Compound & Space group & Case & Theory & Principal ¹³C hyperfine value (smallest in size) [MHz] & Principal ¹³C hyperfine value (middle in size) [MHz] & Principal ¹³C hyperfine value (largest in size) [MHz] & Core-polarization part of the isotropic ¹³C hyperfine coupling [MHz] \\
\hline
4H-SiC & P6_3mc, no. 186 & C-Sc pair (C_i–Sc_Si), 4H polytype, charge 0, spin 1/2, on the quasi-cubic site of Si, about Cs symmetry, nucleus: C with 1 C at 1.29 Å, 1 Si at 1.75 Å and 1 Sc at 2.18 Å, part of the defect, 1.29 Å from the atom with the most spin & HSE06 hybrid DFT & 0.27 & 1.88 & 69.6 & -23.5 \\